Simulation summary

With BEEF-vdW, we obtain for the AsHgSb(11-20) surface in P3m1 (thickness t = 9.9 Å) an EA of 4.1 eV.
Calculations on a neutral vacant Co site in CoFe3V4 in P4/mmm (32 atoms per supercell, pure elements as reference) with r2SCAN (remark: doubtful) yield a formation enthalpy of 2.2 eV.
With HSEsol, we obtain for a Tl-on-Al substitution (site 1 of 2) in ordered RhIn0.2Al0.8 in P4/mmm (site fraction 1/16) a density of states within about 0.4 eV of the Fermi energy of 0.193 states/eV per atom.
Calculations on Al substituting for Ga in orthorhombic LaGaO3 in Pnma (1 in 8) with vdW-DF3-opt1 (remark: doubtful: it includes the strain energy of another functional's geometry) yield a substitutional energy of -3.3 eV.
Calculations on RuFeRhGa in F-43m with PBEsol+DMFT yield a maximum PM-phase persistent d-shell moment of 2.813 μB and an instantaneous d-shell moment (maximum over sites) of 2.985 μB.
Calculations on the BrHK2S(010) surface in P21/m (thickness t = 12.0 Å) with PBEsol yield a calculated smallest valence-to-conduction band gap at the same k-point of 3.085 eV.
With r2SCAN, we obtain for Ir2La6RhRu in R3 a density of states within about 0.4 eV of the Fermi energy of 0.535 states/eV per atom.
With HISS, we obtain for the (100) surface of Pt5Ge2 in C2/c (10.7 Å film) (remark: doubtful: it includes the strain energy of another functional's geometry) a surface formation energy of 1.1 J m-2.
With PBEsol, we obtain for the (110) surface of Cu4As in I4/m (4.1 Å film) a surface formation energy of 1.8 J m-2.
With r2SCAN+SOC, we obtain for AlPt2SiZn4 in P-6m2 a density of states within about 0.2 eV of the Fermi energy of 0.144 states/eV per atom.
With PBEsol, we obtain for IrRh5Co8 in C2 a net magnetic moment μ of 1.0 μB/atom.
Calculations on a Cu-on-Ru substitution in Al3Ru2 in I4/mmm (site fraction 1/10) with r2SCAN+rVV10 yield a density of states within about 0.4 eV of the Fermi energy of 0.251 states/eV per atom.